Simulation summary

compound  symmetry  system  theory  result
Fe₄Pt₃Pd  Cmmm  (010) biaxial strain, ε = +1%  PBE  maximum first-shell Pd–neighbour separation r_max 2.750 angstrom; out-of-plane strain normal to (010) -0.577 %
PdNiSi₂  Pmc2₁  (100) biaxial strain, ε = -1%  PBE  maximum first-shell Pd–neighbour separation r_max 2.802 angstrom; out-of-plane strain normal to (100) 1.250 %
Co₂PtPd  Pmmm  (001) biaxial strain, ε = +1.5%  PBEsol  maximum first-shell Pd–neighbour separation r_max 2.679 angstrom; out-of-plane strain normal to (001) -0.903 %
PtPdSe₂S₂  P2₁/c  (001) biaxial strain, ε = +1.6%  PBEsol  maximum first-shell Pd–neighbour separation r_max 2.423 angstrom; out-of-plane strain normal to (001) -0.401 %